Simulation summary

orthorhombic Zr2TiCo3Cu6 (Cmcm)
functional: SevenNet-l3i5 (machine-learned potential)
bulk modulus B: 155 GPa

hexagonal ZrPdGe (P-6m2)
functional: r2SCAN
bulk modulus B: 153 GPa

ScIr2Cd (Fm-3m)
functional: PBEsol
bulk modulus B: 189 GPa

orthorhombic MnFeCoNi (Pmmm)
functional: PET-OMat-S (machine-learned potential)
bulk modulus B: 114 GPa

CaCoNiSn2 (I-4m2)
functional: PET-OMat-S (machine-learned potential)
bulk modulus B: 66 GPa

rhombohedral RuCo3Ag (R3m)
functional: PET-OMat-S (machine-learned potential)
bulk modulus B: 174 GPa

tetragonal VCo4Ge6 (I-42m)
functional: PET-OMat-S (machine-learned potential)
bulk modulus B: 141 GPa

wurtzite Si0.5Ge0.5
functional: PBEsol
bulk modulus B: 82 GPa

Sc2Pt9Ga (P4/mmm)
functional: PBEsol
bulk modulus B: 235 GPa

orthorhombic MnCr5 (Cmmm)
functional: SevenNet-l3i5 (machine-learned potential)
bulk modulus B: 220 GPa

triclinic Rb2BaZn2S4 (P-1), P-1 configuration, 50% heteroatomic pairs
functional: PET-MAD-S 1.6 (machine-learned potential)
bulk modulus B: 26 GPa

LaGd5IrSe2 (Amm2)
functional: MACE-MPA-0 (machine-learned potential)
bulk modulus B: 61 GPa

Sc5NbRu8In2 (P2/m)
functional: MACE-MPA-0 (machine-learned potential)
bulk modulus B: 153 GPa

tetragonal FeCo2Ni (I-4m2)
functional: PBEsol
bulk modulus B: 230 GPa

Cu3Au-type ScIr3
functional: LDA
bulk modulus B: 289 GPa

CrMg2AuN (P4/mmm)
functional: PBEsol
remark: not the ground state
bulk modulus B: 94 GPa

B2 PdCu (Pm-3m)
functional: LDA
bulk modulus B: 205 GPa

tetragonal Ti3NbCoAl5 (P4mm)
functional: PET-OMat-S (machine-learned potential)
bulk modulus B: 123 GPa

NaCl-type SrO
functional: rev-vdW-DF2
bulk modulus B: 91 GPa
experiment: bulk modulus = 84.4 GPa (240 K, from single-crystal elastic constants)

cubic Be3HgS4 (P-43m), lattice parameters set to Be3HgSe4 values
functional: HSE06
bulk modulus B: 42 GPa

trigonal Ni3CuAl2 (P3m1)
functional: PBEsol
bulk modulus B: 164 GPa

tetragonal GaBP2 (P-4m2), lattice parameters set to GaBAs2 values
functional: optB88-vdW
bulk modulus B: 50 GPa

orthorhombic YCoGe2 (Cmcm)
functional: HSE06
bulk modulus B: 117 GPa

Cd2BO3F (R-3c)
functional: r2SCAN
bulk modulus B: 69 GPa